DFT results

MoTc$_{2}$PH$_{2}$ in #187 / anisotropic Eliashberg theory in PBEsol / superconducting temperature by anisotropic Eliashberg theory: 1.4 K
Cs$_{2}$RbSbO$_{3}$ in #198 / r²SCAN / volume: 27.5 Å³/atom
RbSc(SO$_{4}$)$_{2}$ in #12 / r2SCAN+rVV10 (remark: without LO-TO splitting) / highest zone-center phonon: 1285 cm-1
alpha-PbO2-type CaCl$_{2}$ / GW (G₀W₀@r2SCAN) / theoretical band gap: 8.97 eV [experiment: CaCl2 (Pnnm): band gap 10.5 eV (single crystal, XPS and quantum yield)]
Ta$_{2}$CTe$_{2}$ in #164 / r2SCAN+rVV10 / magnetic moment: 0.00 μB/atom
MnF$_{4}$ in #212, temperature: 300 / r2SCAN+U / share of the heat-carrying phonons' scattering that is by four-phonon collisions at 300 K by the Boltzmann equation in r2SCAN+U: 18 % / free path beyond which half of the heat is carried at 300 K by the Boltzmann equation in r2SCAN+U: 44.1 nm
CaHg$_{2}$F$_{4}$ in #139 / HSE06, on the structure from r2SCAN, of the electrons alone, at long wavelengths / birefringence in HSE06: 0.358 / refractive index in HSE06: 1.778
Ru$_{2}$NbAl in #225 / PET-OMAD / rise of pressure for each kelvin at fixed volume and 300 K by a learned potential: 4.43 MPa/K
Y$_{3}$BiO$_{4}$Cl$_{4}$ in #25, wavelength: 1064 / at 1064 nm, r2SCAN carried to HSE06's gap by Miller's rule / phase-matched effective d at 1064 nm in the best direction: 1.07 pm/V / phase-matched d²/n³ at 1064 nm: 0.131 pm²/V² / powder's d at 1064 nm: 1.35 pm/V / largest d for like polarisations at 1064 nm: 1.75 pm/V
β-NaGaO$_{2}$ / a calculation of effective masses (r2SCAN on HSE06's structure, without spin-orbit coupling) / hole mass in the lightest direction: 2.77 mₑ / hole mass in the heaviest direction: 10.93 mₑ / holes' distance to the next band at their edge: 0.04 eV / electrons' least distance to the next band, among the states near their edge: 3.40 eV / holes' least distance to the next band, among the states near their edge: 0.00 eV
BaAg$_{2}$P$_{2}$ in #139 / r²SCAN / magnetic moment: 0.00 μB/atom
AgZnGaS$_{3}$ in #8 / r²SCAN / magnetic moment: 0.00 μB/atom